DFT results

PBE+D3(BJ) predicts that ordered W0.25Mo0.75S1.75Se0.25 (P3m1, trigonal) has a calculated bandgap energy of 0.6 eV.
GGA-PBE gives Pb4SnSeTe4 (Imm2, orthorhombic) (+2.4% uniaxial strain along [001]) a calculated bandgap energy of 0.5 eV.